{"compound": "Pt2HfO6", "space_group": "P-31m, No. 162", "method": "BLYP", "formation enthalpy [eV atom⁻¹]": -1.6}
{"compound": "IrTiGe", "space_group": "F-43m, No. 216", "method": "PBEsol+SOC", "formation enthalpy [eV atom⁻¹]": -0.6}
{"compound": "Ru2MnHf", "space_group": "P4/mmm, No. 123", "method": "HSE06", "formation enthalpy [eV atom⁻¹]": -0.5}
{"compound": "trilithium phosphate (Li3PO4)", "space_group": "P-43m, No. 215", "experiment": "Li3PO4 (phase not stated): formation enthalpy -2095.8 kJ/mol (298.15 K)", "method": "LAK", "formation enthalpy [eV atom⁻¹]": -2.4}
{"compound": "Pb3ZnS2Se2", "space_group": "R3m", "method": "r²SCAN+SOC", "formation enthalpy [eV atom⁻¹]": -0.5}
{"compound": "Hf4C3N", "space_group": "P4/mmm, No. 123", "method": "PET-MAD-S 1.6 (machine-learned potential)", "formation enthalpy [eV atom⁻¹]": -1.4}
{"compound": "Sc8Si5C", "space_group": "I-4", "method": "LDA", "remark": "doubtful: it includes the strain energy of another functional's geometry", "formation enthalpy [eV atom⁻¹]": -0.7}
{"compound": "BiPb2I", "space_group": "R-3m, No. 166", "method": "r2SCAN", "formation enthalpy [eV atom⁻¹]": -0.3}
{"compound": "Mg2HgZn3Te6", "space_group": "P3m1", "method": "r2SCAN", "formation enthalpy [eV atom⁻¹]": -0.6}
{"compound": "SbAlO3", "space_group": "R3m, No. 160", "method": "r2SCAN", "formation enthalpy [eV atom⁻¹]": -2.2}
{"compound": "TiV2Ru", "space_group": "F-43m", "method": "RPA@r²SCAN", "formation enthalpy [eV atom⁻¹]": -0.3}
{"compound": "HfCo3B", "space_group": "Pm-3m", "method": "AM05", "formation enthalpy [eV atom⁻¹]": -0.5}
{"compound": "Be2Cd3SSe4", "space_group": "R3m, No. 160", "method": "r2SCAN", "formation enthalpy [eV atom⁻¹]": -0.7}
{"compound": "ScPtPdIn", "space_group": "F-43m", "method": "PBEsol", "formation enthalpy [eV atom⁻¹]": -0.9}
{"compound": "InPd2Pt", "space_group": "P4/mmm, No. 123", "method": "PBEsol", "formation enthalpy [eV atom⁻¹]": -0.4}
{"compound": "Sc2SeI4", "space_group": "I4/mmm, No. 139", "method": "LDA", "formation enthalpy [eV atom⁻¹]": -0.6}
{"compound": "NiFeNbSi2", "space_group": "I-4m2, No. 119", "method": "MACE-MPA-0 (machine-learned potential)", "formation enthalpy [eV atom⁻¹]": -0.5}
{"compound": "Sn3MgSe4", "space_group": "Cmmm, No. 65", "method": "PBEsol", "formation enthalpy [eV atom⁻¹]": -0.6}
{"compound": "Sn2AuAg3", "space_group": "P-3m1, No. 164", "method": "AM05", "formation enthalpy [eV atom⁻¹]": 0.0}
{"compound": "ZrWC2", "space_group": "P-6, No. 174", "method": "optB86b-vdW", "formation enthalpy [eV atom⁻¹]": -0.1}
{"compound": "Ca6S5", "space_group": "C2/m, No. 12", "method": "HSE06", "formation enthalpy [eV atom⁻¹]": -2.1}
{"compound": "BaLiSH", "space_group": "P4/nmm, No. 129", "method": "RPA@r²SCAN", "formation enthalpy [eV atom⁻¹]": -1.4}
{"compound": "Zn2CdMgBa2Se6", "space_group": "C2/m, No. 12", "method": "SOGGA", "formation enthalpy [eV atom⁻¹]": -1.2}
{"compound": "GaAgSTe", "space_group": "I2_12_12_1, No. 24", "method": "PBEsol", "formation enthalpy [eV atom⁻¹]": -0.3}
{"compound": "AgInSeS", "space_group": "Pm", "method": "LDA", "remark": "doubtful: it includes the strain energy of another functional's geometry", "formation enthalpy [eV atom⁻¹]": -0.3}
{"compound": "Ba3GeS4O", "space_group": "R3m, No. 160", "method": "PBEsol", "formation enthalpy [eV atom⁻¹]": -1.8}
{"compound": "TaCr7", "space_group": "I4/mmm", "method": "HSE06", "remark": "doubtful: a missing or small moment may come from starting with too little spin, or none", "formation enthalpy [eV atom⁻¹]": 1.0}
{"compound": "Ca6Ni3PdRh2", "space_group": "Immm", "method": "PBEsol", "formation enthalpy [eV atom⁻¹]": -0.1}
{"compound": "V4Ti2CN5", "space_group": "P3m1, No. 156", "method": "PBEsol", "formation enthalpy [eV atom⁻¹]": -1.2}
{"compound": "SnBe2GeSb2As2", "space_group": "C2, No. 5", "method": "HSE06", "formation enthalpy [eV atom⁻¹]": -0.1}
{"compound": "Mg5PdAl", "space_group": "P4/mmm", "method": "HSE06", "remark": "doubtful: it includes the strain energy of another functional's geometry", "formation enthalpy [eV atom⁻¹]": -0.3}
{"compound": "Pb2CdSeSTe", "space_group": "Cm", "method": "PBEsol", "formation enthalpy [eV atom⁻¹]": -0.4}